Simulation summary

γ-TiCu, (100)-plane biaxial strain: +2.4%, cell clamped out of plane
functional: EAM (force field)
E(ε) − E(0): 11.11 meV/atom
average in-plane normal stress (+ tensile, − compressive): 4.614 GPa

trigonal Ga<sub>2</sub>B<sub>4</sub>As<sub>3</sub>Sb<sub>3</sub> (space group P3m1, trigonal), -1% isotropic strain within the (0001) plane
functional: DFT-r2SCAN
E(ε) − E(0): 2.747 meV/atom
average in-plane normal stress (+ tensile, − compressive): -2.378 GPa

tetragonal CdZn<sub>2</sub>S<sub>3</sub> (space group I-4m2, tetragonal), +1.5% isotropic strain within the (001) plane
functional: PET-MAD-S 1.6 (machine-learned potential)
E(ε) − E(0): 2.081 meV/atom
average in-plane normal stress (+ tensile, − compressive): 1.026 GPa

tetragonal MgAl<sub>2</sub>Se<sub>4</sub> (space group I-42m, tetragonal), (001)-plane biaxial strain: +3%, cell clamped out of plane
functional: PET-OMAD-S (machine-learned potential)
E(ε) − E(0): 13.05 meV/atom
average in-plane normal stress (+ tensile, − compressive): 2.656 GPa